At the rev-vdW-DF2 level, an ordered monolayer of the phosphonic acid C12H24F3O3P (R-PO(OH)2 → RPO3H* + ½ H2, R = 12,12,12-trifluorododecyl) on pristine Co(0001) (1-molecule cell, 3.81 molecules/nm²) (remark: not checked against measurements; uncertain by about 0.2 μB) shows a FM slab spin moment difference, coated minus uncoated of 0.0 μB per molecule.